## L10 PdAu (space group P4/mmm)
r2SCAN meta-GGA results
remark: doubtful: it includes the strain energy of another functional's geometry
energy of mixing from Pd and Au in the Fm-3m structure: -97.94 meV/atom